Relaxed structures from a DFT study of N on O's site near the interface of amorphous HfO2 on amorphous InGaZn4O7

They can include metastable forms and reference structures, such as a clean host or a free molecule. Learned potentials proposed many of the starting structures, and made any amorphous part.

A periodic cell (Ga11Hf40In11NO156Zn44, charge +4, net moment 1 μB), relaxed in r2SCAN:
263
Lattice="11 0 0 0 11 0 0 0 26.5684" pbc="T T T"
N 5.146 8.451 0.28
O 10.976 7.187 0.61
O 2.955 6.605 0.681
In 1.449 2.456 0.9
O 6.195 8.413 0.938
O 9.483 9.505 0.942
Zn 0.018 10.763 1.024
Zn 7.504 6.673 1.135
O 6.098 5.389 1.308
Zn 5.759 1.825 1.431
O 1.862 9.946 1.36
O 5.355 10.928 1.358
O 1.328 4.457 1.454
In 7.668 10.461 1.644
Zn 2.619 8.278 1.701
O 10.785 1.522 2.049
Zn 4.378 5.908 2.006
Zn 3.457 10.955 2.031
Zn 10.086 7.95 2.221
O 7.661 1.361 2.487
O 2.638 1.712 2.479
O 5.295 3.202 2.614
O 8.831 4.042 2.72
Zn 6.864 4.246 2.749
O 8.394 7.151 2.732
Ga 9.221 2.272 2.843
O 4.076 7.671 2.874
Zn 1.376 5.106 3.22
O 3.38 5.317 3.627
O 6.977 9.801 3.606
Zn 0.949 1.754 3.689
O 0.077 6.472 3.674
Zn 5.384 8.744 3.657
In 3.646 3.145 3.775
O 10.225 9.147 3.941
O 4.097 10.417 3.95
In 8.987 5.682 4.143
Zn 5.844 0.373 4.312
O 1.629 3.455 4.419
O 2.141 8.346 4.54
O 9.94 1.831 4.565
O 7.016 4.9 4.621
Ga 3.448 6.892 4.699
Zn 8.28 8.838 4.73
Ga 0.366 7.918 4.789
Zn 10.193 10.919 4.767
O 1.313 0.275 5.078
O 4.994 2.06 5.051
Ga 2.758 10.008 5.134
O 5.09 7.557 5.424
Zn 6.325 3.385 5.515
O 8.237 7.188 5.691
Zn 1.005 4.675 5.894
O 10.012 4.955 5.876
Zn 9.553 3.057 6.134
Zn 6.482 6.185 6.089
O 8.876 10.332 6.098
O 2.411 6.085 6.218
O 6.031 10.847 6.304
Ga 1.188 1.377 6.613
O 0.083 7.896 6.593
O 7.744 2.422 6.718
Zn 4.692 1.263 6.785
Zn 5.332 9.011 6.788
Ga 7.691 0.506 6.922
O 0.475 3.022 6.931
O 5.329 4.596 6.872
O 3.318 9.498 6.852
O 2.851 1.132 7.369
In 9.425 6.566 7.36
Zn 10.258 9.56 7.42
Zn 3.663 5.261 7.548
O 0.026 0.367 7.637
Zn 1.921 7.653 7.601
O 7.602 5.545 8.016
O 6.299 8.327 8.342
In 6.561 3.692 8.43
Ga 2.65 10.481 8.427
O 5.209 2.051 8.498
O 7.67 0.276 8.727
Zn 0.612 3.897 8.732
O 10.707 5.604 8.73
O 9.377 8.395 8.749
O 3.424 6.935 8.824
O 1.373 9.169 8.765
O 2.584 4.17 8.906
Zn 3.299 2.375 9.197
Ga 0.193 0.949 9.393
Zn 4.603 8.369 9.47
Zn 5.739 0.571 9.617
O 4.169 10.273 9.566
In 6.719 6.486 9.663
O 2.005 0.813 9.782
O 10.62 2.612 9.795
In 7.7 9.366 9.796
O 5.307 4.926 10.034
In 10.927 8.963 10.329
O 10.073 10.897 10.349
Zn 8.267 1.381 10.41
O 7.341 3.14 10.409
In 3.26 5.569 10.46
Ga 10.288 5.937 10.468
O 8.434 6.143 10.891
O 6.014 8.072 10.88
O 0.564 7.13 11.046
O 6.898 0.011 11.075
O 4.043 2.097 11.054
Zn 5.56 3.377 11.37
In 3.262 0.009 11.459
O 8.937 8.887 11.496
Zn 8.422 4.279 11.625
O 10.428 4.562 11.709
Zn 10.751 2.63 11.755
O 1.561 9.811 11.896
O 2.289 4.646 12.095
O 3.711 6.955 12.081
Zn 2.043 7.974 12.187
Zn 9.416 10.65 12.236
O 9.077 1.61 12.284
Zn 2.689 2.737 12.31
Zn 8.318 7.409 12.557
Ga 5.145 8.019 12.629
O 4.68 9.871 12.619
O 1.032 1.819 12.925
Zn 6.432 10.807 12.927
Zn 0.525 5.467 13.088
O 5.151 4.04 13.176
O 6.556 7.059 13.407
O 3.656 0.911 13.492
O 8.194 4.12 13.553
Zn 3.513 5.151 13.59
Zn 1.043 10.841 13.682
O 6.548 1.639 13.764
O 1.386 7.12 13.782
Ga 8.29 2.292 13.862
Zn 6.515 5.125 13.938
O 9.574 6.656 13.869
O 10.209 9.975 13.863
O 2.994 3.061 14.311
Zn 10.742 8.131 14.337
O 7.165 9.604 14.268
O 10.942 4.25 14.629
Hf 4.876 2.285 14.719
O 4.523 8.208 14.667
Zn 4.1 10.23 14.678
O 2.197 9.701 14.864
Hf 1.127 2.655 14.96
O 9.348 1.546 15.172
Hf 9.298 5.252 15.338
O 3.107 5.712 15.406
Hf 2.57 7.686 15.421
Hf 8.753 10.341 15.356
Hf 6.534 7.847 15.514
O 0.98 0.829 15.57
O 7.28 5.899 15.602
O 4.776 0.674 15.98
O 5.121 3.766 16.051
O 8.477 8.352 16.093
O 8.205 3.764 16.227
O 0.656 7.943 16.162
O 7.53 0.496 16.503
O 10.249 10.002 16.615
O 1.877 3.285 16.751
Hf 1.319 10.267 16.856
O 5.384 6.581 16.992
O 5.87 9.117 16.979
Hf 3.396 4.632 17.133
O 9.824 6.029 17.124
Hf 8.745 2.068 17.214
O 2.92 8.783 17.168
Hf 6.624 4.744 17.374
Hf 10.094 8.041 17.453
Hf 5.863 0.076 17.652
O 1.966 0.686 18.067
O 10.282 3.521 18.057
Hf 4.484 7.945 18.169
O 10.184 1.04 18.278
O 7.267 2.895 18.33
O 2.964 6.247 18.281
Hf 0.936 2.299 18.492
O 4.911 4.289 18.5
O 0.33 9.402 18.643
O 7.704 5.857 18.754
O 8.748 8.673 18.905
O 7.528 0.312 18.962
O 4.761 9.882 18.971
O 5.098 1.497 19.192
O 2.347 3.81 19.167
Hf 9.599 5.107 19.168
O 0.3 6.857 19.326
Hf 9.387 10.612 19.547
O 5.631 7.4 19.816
Hf 1.874 5.692 20.037
Hf 4.204 3.226 20.072
Hf 7.673 7.629 20.23
Hf 7.231 2.003 20.275
O 8.661 3.658 20.381
Hf 1.071 8.769 20.361
O 0.662 2.007 20.509
O 2.769 7.578 20.605
O 2.413 10.295 20.597
Hf 4.368 10.972 20.555
O 10.982 4.678 20.726
O 8.999 1.134 20.82
O 9.014 6.394 20.93
O 10.893 10.352 21.049
O 5.907 3.395 21.119
O 3.35 1.67 21.196
O 3.589 5.017 21.153
O 8.393 9.515 21.289
O 6.203 0.503 21.385
Hf 10.03 2.742 21.546
Hf 4.706 7.395 21.642
Hf 1.59 0.721 21.83
O 4.743 9.436 21.897
O 6.75 7.965 22.122
O 10.961 7.994 22.088
O 1.407 5.982 22.338
Hf 10.262 5.891 22.427
O 5.776 5.897 22.637
Hf 6.711 10.008 22.587
O 7.907 2.543 22.679
Hf 6.569 4.083 22.948
Hf 9.958 9.872 22.864
O 10.855 1.179 22.952
O 1.821 3.31 23.035
O 1.532 9.762 23.048
Hf 3.008 4.78 23.103
O 10.338 3.946 23.185
O 3.557 7.162 23.344
O 8.312 5.516 23.462
Hf 1.547 7.749 23.484
O 8.318 10.889 23.534
O 4.649 3.576 23.655
O 2.353 1 23.804
O 8.857 8.287 23.825
Hf 7.129 7.094 24.059
O 5.715 0.752 24.2
Hf 0.535 2.529 24.487
O 6.066 8.969 24.477
Hf 7.828 1.546 24.579
O 0.047 6.795 24.568
Hf 3.957 2.023 24.802
O 10.812 9.678 24.846
Zn 9.134 4.191 24.88
O 7.187 3.584 24.951
O 2.526 5.638 24.954
Hf 1.826 10.481 25.049
O 9.565 2.141 25.125
O 5.626 6.138 25.242
O 2.44 8.525 25.249
Hf 3.897 7.078 25.464
O 2.339 2.935 25.646
O 10.939 4.188 25.725
Hf 9.831 8.131 25.694
O 3.654 0.115 25.804
Hf 5.572 10.479 25.79
O 8.135 7.064 25.954
O 0.777 0.9 26.095
O 7.373 0.281 26.241
Zn 5.887 4.358 26.206
O 5.066 2.59 26.357
Hf 1.062 5.658 26.422

A periodic cell (Ga11Hf40In11NO156Zn44, charge +4, net moment 1 μB), relaxed in r2SCAN:
263
Lattice="11 0 0 0 11 0 0 0 26.5684" pbc="T T T"
O 0.02 7.158 0.544
N 4.093 8.394 0.613
O 3.765 7.175 0.688
O 9.679 9.516 0.848
In 1.421 2.668 0.857
O 6.548 8.877 0.882
Zn 0.137 10.84 1.048
Zn 7.382 7.07 1.114
O 1.627 4.737 1.343
O 6.2 5.529 1.337
Zn 5.928 1.835 1.464
O 5.194 10.993 1.479
O 1.831 10.032 1.628
In 7.92 10.444 1.594
Zn 3.345 0.241 1.976
O 10.863 1.675 1.975
O 7.806 1.431 2.236
Zn 10.189 7.921 2.184
O 2.604 1.948 2.445
Zn 4.722 6.013 2.384
O 5.382 3.268 2.604
Zn 2.722 8.762 2.643
Zn 5.504 9.154 2.61
O 8.918 4.138 2.691
Zn 6.971 4.301 2.707
Ga 9.282 2.363 2.765
O 8.429 7.293 2.756
Zn 1.475 5.231 3.174
O 4.313 7.77 3.203
O 0.121 6.549 3.635
O 7.032 9.975 3.567
Zn 0.962 1.866 3.703
O 3.474 5.415 3.724
In 3.708 3.227 3.769
O 10.258 9.202 3.905
O 3.932 10.518 3.903
In 9 5.758 4.132
Zn 5.728 0.244 4.392
O 1.652 3.593 4.368
O 9.949 1.877 4.493
O 7.046 4.91 4.621
O 2.162 8.394 4.561
Zn 8.225 8.801 4.575
Zn 10.156 10.961 4.741
Ga 0.35 7.973 4.799
Ga 3.575 6.933 4.909
O 4.991 2.043 5.023
O 1.28 0.349 5.08
Ga 2.743 10.114 5.221
Zn 6.346 3.367 5.478
O 8.273 7.227 5.675
Zn 1.006 4.715 5.885
O 10.018 4.994 5.852
O 5.03 7.322 5.944
Zn 9.544 3.092 6.09
O 8.864 10.359 6.074
Zn 6.547 6.124 6.175
O 2.381 6.114 6.284
O 5.993 10.848 6.366
Ga 1.167 1.395 6.644
O 0.096 7.942 6.596
O 7.755 2.423 6.696
Zn 4.686 1.343 6.798
Zn 5.38 9 6.819
Ga 7.684 0.511 6.918
O 0.457 3.044 6.902
O 5.313 4.451 6.887
O 3.306 9.518 6.876
O 2.842 1.142 7.371
In 9.438 6.594 7.353
Zn 10.202 9.587 7.392
Zn 3.723 5.303 7.554
Zn 1.928 7.654 7.645
O 0.039 0.355 7.664
O 7.579 5.564 7.984
In 6.564 3.672 8.44
O 6.354 8.367 8.421
Ga 2.659 10.49 8.448
O 5.211 2.027 8.536
O 7.695 0.29 8.728
Zn 0.624 3.903 8.718
O 10.692 5.601 8.724
O 9.403 8.404 8.75
O 1.417 9.156 8.813
O 2.59 4.172 8.907
O 3.45 6.933 8.865
Zn 3.308 2.386 9.22
Ga 0.203 0.944 9.415
Zn 4.619 8.373 9.5
Zn 5.756 0.536 9.614
O 4.177 10.271 9.586
In 6.713 6.492 9.668
O 2.017 0.816 9.799
O 10.639 2.615 9.792
In 7.731 9.371 9.809
O 5.315 4.918 10.04
In 10.943 8.955 10.327
Zn 8.272 1.381 10.409
O 7.349 3.14 10.412
O 10.085 10.888 10.365
In 3.261 5.553 10.469
Ga 10.287 5.932 10.466
O 8.431 6.14 10.883
O 5.995 8.043 10.926
O 0.569 7.117 11.047
O 4.046 2.096 11.077
O 6.915 10.997 11.081
Zn 5.564 3.369 11.374
In 3.272 0.002 11.471
O 8.95 8.873 11.506
Zn 8.418 4.282 11.632
O 10.42 4.559 11.712
Zn 10.753 2.631 11.753
O 1.572 9.797 11.91
O 2.277 4.628 12.098
O 3.704 6.91 12.134
Zn 2.045 7.956 12.191
Zn 9.424 10.644 12.241
O 9.081 1.606 12.281
Zn 2.685 2.727 12.32
Zn 8.306 7.399 12.559
O 4.681 9.855 12.637
Ga 5.137 7.993 12.653
O 1.026 1.809 12.926
Zn 6.436 10.784 12.927
Zn 0.532 5.446 13.086
O 5.151 4.024 13.183
O 6.556 7.037 13.429
O 3.642 0.892 13.504
O 8.192 4.108 13.559
Zn 3.521 5.162 13.573
Zn 1.051 10.825 13.68
O 6.547 1.619 13.762
O 1.375 7.105 13.786
Ga 8.287 2.279 13.854
O 9.559 6.645 13.877
O 10.211 9.963 13.868
Zn 6.511 5.105 13.955
O 2.991 3.05 14.321
Zn 10.735 8.117 14.326
O 7.164 9.585 14.274
O 10.938 4.234 14.63
Hf 4.872 2.267 14.712
O 4.519 8.186 14.676
Zn 4.102 10.212 14.679
O 2.201 9.684 14.872
Hf 1.123 2.638 14.956
O 9.338 1.529 15.168
Hf 9.297 5.239 15.34
O 3.107 5.693 15.401
Hf 2.564 7.664 15.422
Hf 8.75 10.331 15.352
Hf 6.531 7.823 15.522
O 0.97 0.81 15.563
O 7.281 5.88 15.619
O 4.779 0.656 15.979
O 5.12 3.739 16.054
O 8.473 8.339 16.1
O 8.206 3.749 16.232
O 0.648 7.941 16.159
O 7.535 0.477 16.516
O 10.235 9.998 16.625
O 1.866 3.265 16.755
Hf 1.312 10.246 16.846
O 5.379 6.557 17
O 5.863 9.097 16.975
Hf 3.398 4.598 17.115
O 9.835 6.014 17.127
Hf 8.745 2.058 17.21
O 2.914 8.753 17.171
Hf 6.625 4.722 17.386
Hf 10.079 8.027 17.439
Hf 5.863 0.052 17.644
O 1.954 0.671 18.052
O 10.279 3.507 18.064
Hf 4.471 7.916 18.172
O 10.174 1.029 18.289
O 7.266 2.858 18.335
O 2.958 6.202 18.266
Hf 0.933 2.283 18.493
O 4.903 4.263 18.507
O 0.328 9.369 18.632
O 7.713 5.801 18.748
O 8.759 8.647 18.921
O 7.517 0.276 18.982
O 4.76 9.854 18.955
O 5.097 1.472 19.193
O 2.342 3.777 19.179
Hf 9.592 5.091 19.172
O 0.307 6.823 19.362
Hf 9.384 10.593 19.531
O 5.684 7.405 19.806
Hf 1.894 5.659 20.037
Hf 4.199 3.204 20.08
Hf 7.229 1.976 20.281
Hf 7.693 7.668 20.297
Hf 1.074 8.726 20.338
O 8.665 3.615 20.392
O 0.653 1.976 20.514
O 2.809 7.554 20.514
O 2.401 10.277 20.502
Hf 4.35 10.947 20.521
O 10.978 4.64 20.749
O 8.993 1.088 20.849
O 9.005 6.375 20.942
O 10.893 10.314 21.032
O 5.906 3.371 21.116
O 3.333 1.638 21.184
O 3.577 4.981 21.186
O 8.356 9.496 21.292
O 6.179 0.481 21.402
Hf 10.028 2.7 21.552
Hf 4.718 7.368 21.59
Hf 1.598 0.655 21.795
O 4.704 9.421 21.877
O 10.921 7.994 22.089
O 6.71 7.983 22.2
O 1.411 5.988 22.347
Hf 10.286 5.83 22.408
O 5.731 5.862 22.626
O 7.857 2.496 22.696
Hf 6.566 10.055 22.683
Hf 9.858 9.866 22.799
O 10.87 1.113 22.944
Hf 6.548 4.042 22.959
O 1.728 9.732 22.958
O 1.796 3.377 23.087
O 10.318 3.893 23.213
Hf 3.04 4.787 23.169
O 3.496 7.2 23.227
O 8.292 5.458 23.431
Hf 1.48 7.771 23.476
O 8.267 10.862 23.557
O 4.645 3.482 23.656
O 2.364 1.021 23.778
O 8.784 8.313 23.851
Hf 7.184 7.014 24.065
O 5.731 0.502 24.241
Hf 0.57 2.428 24.461
O 10.978 6.687 24.52
Hf 7.786 1.507 24.629
O 5.714 8.722 24.612
O 10.898 9.54 24.658
Hf 4.028 1.924 24.858
Zn 9.129 4.093 24.878
O 7.187 3.556 24.977
Hf 1.861 10.445 24.968
O 9.566 2.057 25.1
O 2.664 5.744 25.051
Hf 4.15 7.353 25.149
O 5.647 6.062 25.234
O 2.343 8.457 25.245
O 2.4 2.888 25.626
Hf 9.842 8.121 25.684
O 3.674 0.004 25.805
O 10.955 4.065 25.803
O 8.202 6.988 25.926
O 0.832 0.847 26.042
Hf 5.586 10.278 26.043
Hf 1.012 5.653 26.228
O 7.319 0.287 26.276
Zn 5.894 4.379 26.274
O 5.145 2.547 26.375

A periodic cell (Ga11Hf40In11NO156Zn44, charge +2, net moment 1 μB), relaxed in r2SCAN:
263
Lattice="11 0 0 0 11 0 0 0 26.5684" pbc="T T T"
N 4.927 8.52 0.237
O 10.963 7.179 0.594
O 2.914 6.534 0.696
O 6.18 8.603 0.724
In 1.41 2.44 0.9
O 9.452 9.492 0.942
Zn 10.991 10.733 1.047
Zn 7.343 6.901 1.121
O 6.1 5.447 1.313
O 5.301 0.005 1.427
Zn 5.409 1.879 1.379
O 1.845 9.929 1.39
O 1.271 4.433 1.459
Zn 2.678 8.272 1.617
In 7.622 10.476 1.653
Zn 4.364 5.901 2.006
O 10.753 1.479 2.095
Zn 3.411 10.919 2.099
Zn 10.067 7.936 2.2
O 2.642 1.731 2.477
O 5.281 3.263 2.601
Zn 6.886 4.269 2.698
O 8.39 7.123 2.714
O 7.654 1.211 2.844
O 8.831 3.966 2.75
O 4.046 7.657 2.89
Ga 9.203 2.203 2.965
Zn 1.382 5.098 3.213
O 3.372 5.313 3.64
Zn 5.356 8.755 3.616
O 6.986 9.694 3.567
Zn 0.965 1.748 3.7
O 0.085 6.465 3.675
In 3.653 3.156 3.806
O 10.245 9.136 3.929
O 4.139 10.44 3.975
In 8.998 5.66 4.121
Zn 6.013 0.443 4.189
O 1.638 3.451 4.434
O 10.018 1.817 4.646
O 7.021 4.898 4.593
O 2.159 8.354 4.595
Ga 3.453 6.896 4.702
Zn 8.298 8.8 4.691
Ga 0.383 7.915 4.781
Zn 10.225 10.892 4.784
O 5.024 2.07 5.027
O 1.348 0.267 5.09
Ga 2.804 10.014 5.156
O 5.096 7.545 5.422
Zn 6.354 3.384 5.501
O 8.257 7.166 5.682
Zn 1.024 4.673 5.902
O 10.032 4.946 5.866
Zn 6.491 6.187 6.052
O 8.902 10.302 6.1
Zn 9.587 3.057 6.181
O 2.424 6.079 6.23
O 6.085 10.855 6.227
Ga 1.207 1.375 6.62
O 0.094 7.886 6.588
Zn 4.717 1.219 6.734
O 7.774 2.417 6.716
Zn 5.385 9.029 6.741
Ga 7.719 0.492 6.911
O 5.359 4.603 6.86
O 3.377 9.517 6.87
O 0.51 3.026 6.954
In 9.453 6.557 7.347
O 2.878 1.134 7.367
Zn 10.285 9.554 7.431
Zn 3.698 5.265 7.548
O 0.035 0.377 7.644
Zn 1.931 7.634 7.611
O 7.654 5.505 7.998
O 6.329 8.323 8.294
O 5.245 2.023 8.447
In 6.586 3.666 8.41
Ga 2.685 10.477 8.445
O 7.688 0.263 8.717
O 10.741 5.603 8.724
O 1.384 9.171 8.746
Zn 0.656 3.9 8.751
O 3.442 6.922 8.826
O 9.401 8.385 8.754
O 2.623 4.16 8.891
Zn 3.332 2.359 9.178
Ga 0.23 0.95 9.404
Zn 4.64 8.359 9.431
Zn 5.746 0.582 9.632
In 6.761 6.46 9.614
O 4.2 10.258 9.575
O 2.037 0.796 9.788
O 10.665 2.616 9.809
In 7.714 9.355 9.786
O 5.341 4.911 9.999
In 10.956 8.977 10.343
O 10.091 10.906 10.349
Zn 8.287 1.371 10.407
O 7.374 3.134 10.393
In 3.293 5.532 10.464
Ga 10.311 5.943 10.462
O 6.075 8.025 10.821
O 8.46 6.139 10.875
O 4.097 2.099 11.001
O 0.588 7.134 11.035
O 6.919 0.006 11.077
Zn 5.587 3.37 11.354
In 3.329 0.002 11.511
O 8.956 8.889 11.492
Zn 8.443 4.279 11.623
O 10.446 4.572 11.711
Zn 10.788 2.643 11.769
O 1.581 9.813 11.885
O 2.309 4.603 12.083
O 3.73 6.934 12.05
Zn 2.084 7.981 12.168
Zn 9.409 10.657 12.235
O 9.094 1.625 12.279
Zn 2.773 2.674 12.392
Zn 8.323 7.406 12.544
Ga 5.185 7.976 12.555
O 4.72 9.762 12.56
Zn 6.384 10.806 12.929
O 1.038 1.839 12.965
O 5.153 4.029 13.147
Zn 0.574 5.463 13.074
O 3.732 0.968 13.43
O 6.56 7.044 13.391
O 8.196 4.127 13.549
Zn 3.497 5.121 13.622
Zn 1.044 10.893 13.684
O 6.555 1.634 13.769
O 1.401 7.137 13.76
Ga 8.284 2.296 13.852
O 9.571 6.681 13.868
O 10.216 9.998 13.859
Zn 6.496 5.104 13.954
Zn 10.757 8.149 14.314
O 7.167 9.605 14.264
O 2.97 3.221 14.401
O 10.945 4.288 14.633
Zn 4.083 10.283 14.581
Hf 4.823 2.249 14.671
O 4.526 8.227 14.7
O 2.188 9.747 14.857
Hf 1.15 2.712 14.982
O 9.327 1.548 15.171
Hf 9.292 5.28 15.332
O 3.119 5.777 15.426
Hf 2.585 7.736 15.4
Hf 8.746 10.347 15.353
Hf 6.512 7.862 15.506
O 0.992 0.88 15.605
O 7.271 5.913 15.593
O 4.766 0.699 16.003
O 5.13 3.787 16.027
O 0.651 7.964 16.142
O 8.473 8.364 16.094
O 8.211 3.783 16.227
O 7.535 0.484 16.525
O 10.251 10.023 16.607
O 1.848 3.325 16.813
Hf 1.315 10.292 16.855
O 5.384 6.575 17.004
O 5.878 9.112 16.998
Hf 3.403 4.644 17.101
O 9.82 6.042 17.124
Hf 8.744 2.078 17.203
O 2.902 8.787 17.173
Hf 6.604 4.731 17.354
Hf 10.093 8.056 17.438
Hf 5.846 0.076 17.649
O 1.954 0.694 18.096
O 10.265 3.526 18.062
Hf 4.47 7.939 18.169
O 10.161 1.045 18.291
O 7.252 2.875 18.314
O 2.97 6.229 18.303
Hf 0.921 2.308 18.509
O 4.896 4.272 18.494
O 0.321 9.406 18.64
O 7.691 5.851 18.755
O 8.746 8.668 18.902
O 7.497 0.285 18.989
O 4.731 9.885 18.966
O 5.088 1.498 19.207
O 2.323 3.794 19.233
Hf 9.584 5.109 19.172
O 0.302 6.859 19.334
Hf 9.367 10.609 19.554
O 5.613 7.396 19.811
Hf 4.19 3.228 20.078
Hf 1.866 5.685 20.054
Hf 7.658 7.617 20.213
Hf 7.208 1.993 20.272
O 8.643 3.65 20.373
Hf 1.058 8.76 20.359
O 0.634 2.003 20.525
O 2.757 7.579 20.612
O 2.4 10.29 20.61
Hf 4.355 10.968 20.56
O 10.959 4.679 20.734
O 8.975 1.128 20.828
O 9.002 6.395 20.931
O 5.902 3.402 21.114
O 10.883 10.346 21.053
O 3.334 1.665 21.207
O 3.596 5.038 21.169
O 8.385 9.511 21.287
O 6.176 0.518 21.411
Hf 10.001 2.741 21.556
Hf 4.691 7.376 21.646
Hf 1.57 0.716 21.834
O 4.743 9.425 21.882
O 6.744 7.946 22.098
O 10.963 7.989 22.084
O 1.402 5.973 22.337
Hf 10.245 5.897 22.44
O 5.761 5.891 22.647
Hf 6.708 9.991 22.58
O 7.898 2.545 22.689
Hf 9.947 9.868 22.87
O 10.833 1.17 22.953
O 1.807 3.305 23.032
Hf 6.554 4.075 22.952
Hf 2.995 4.773 23.121
O 1.529 9.751 23.067
O 10.326 3.945 23.19
O 3.559 7.201 23.363
O 8.296 5.506 23.458
Hf 1.545 7.736 23.491
O 8.304 10.884 23.545
O 4.631 3.551 23.626
O 2.315 0.994 23.812
O 8.866 8.267 23.797
Hf 7.115 7.102 24.055
O 5.698 0.766 24.267
O 6.125 8.997 24.422
Hf 0.515 2.521 24.487
Hf 7.793 1.528 24.604
O 0.02 6.774 24.552
Hf 3.953 1.984 24.776
O 10.782 9.681 24.846
Zn 9.11 4.178 24.882
O 2.495 5.646 24.94
O 7.162 3.578 24.963
O 9.543 2.13 25.126
Hf 1.812 10.468 25.071
O 5.609 6.16 25.232
O 2.357 8.494 25.288
Hf 3.892 7.105 25.511
O 2.295 2.902 25.638
O 10.915 4.174 25.726
Hf 9.814 8.117 25.685
O 3.648 0.1 25.8
O 8.127 7.057 25.935
Hf 5.569 10.387 25.863
O 0.748 0.87 26.123
Zn 5.888 4.422 26.203
O 7.351 0.338 26.305
O 4.944 2.733 26.333
Hf 1.045 5.644 26.415
